r²SCAN+rVV10 run on HfAl₂O₅ in non-crystalline form, one Ne atom, at one cell's bottleneck, in a ring of 2 Al, 2 Hf and 4 O atoms, centred 1.65 Å from the nearest atom of the undisturbed glass, closest contact Ne to Al 2.15 Å (remark: not checked against measurements; a learned potential made the glass) finished: overall permeation barrier along the optimal minimum-energy path (MEP) through the glass, referenced to the isolated gas species = 2.97 eV, migration energy Em (deepest site to the peak of the lowest-barrier path across the glass) = 2.46 eV, permeation-barrier zero-point correction ΔE_ZPE = 0.05 eV
PBEsol ΔSCF on r²SCAN+rVV10 geometries run on bare Ir(111), Co atom (in C10H9Co2O4; bonded to 3 C and Co, and to 2 Ir of the surface; one of 2 alike) of reacted dicobalt hexacarbonyl tert-butylacetylene (split into C10H9Co2O4 (on Ir), 2 × CO (on Ir) and H (on Ir)), coverage 0.63 per nm² (remark: not checked against measurements; other products may be lower; less sure for a transition metal in a compound) finished: core-level Co 2p3/2 binding-energy shift (relative to Co bonded to 5 C and Co in gaseous CCTBA, after adding the adsorbate-free surface's work function) = -2.48 eV